- Ru (P6_3/mmc, #194), As solute atom at an Ru lattice site, coherent TB on (10-11),: DFT-r2SCAN Bader charge of As on the tighter site in the fault plane -0.16 e, As nearest-neighbour distance at the tighter fault-plane site 2.522 Å, arsenic Bader net charge away from the fault (bulk-like site) -0.16 e, shortest interatomic distance to As at a site far from the fault 2.667 Å, relaxation volume at a bulk-like site far from the fault plane 1.3 Å^3